| Compound | Case | Method | Remark | Kinematic threshold energy E_th of incident H ions for any lasting lattice damage [eV] | Kinematic threshold energy E_th of incident He ions for any lasting lattice damage [eV] | Kinematic threshold energy E_th of incident B ions for any lasting lattice damage [eV] | Kinematic threshold energy E_th of incident F ions for any lasting lattice damage [eV] | Kinematic threshold energy E_th of incident Ar ions for any lasting lattice damage [eV] | Kinematic threshold energy E_th of incident As ions for any lasting lattice damage [eV] |
|---|---|---|---|---|---|---|---|---|---|
| tungsten diselenide | recoiling W atom, 2H polytype, bonded to 6 Se, 150-atom cell at 0 K, r2SCAN+rVV10 lattice, recoil about 3° off [10-10] and 65° from a bonded neighbour, impact parameter 1.5 Å to the W atom 2.9 Å ahead | r²SCAN molecular dynamics | not checked against measurements; from the kinematics of one head-on collision with a free atom | 1310 | 340 | 135 | 83.6 | 48.4 | 34.5 |